First-principles data

Q: What does r²SCAN+rVV10 give for the (110) facet of AlCu2GaTe4 (I-4, #82)?
A: The surface formation energy is 0.5 J m⁻².

Task: estimate the r²SCAN+rVV10 result for the (151) facet of Au2Bi2Ca3 (Cmmm, #65).
Answer: surface formation energy 0.8 J m⁻²